* GeBi2SeTe3, two-dimensional (2D) nanosheet: HSE06 (remark: doubtful) electron affinity 4.83 eV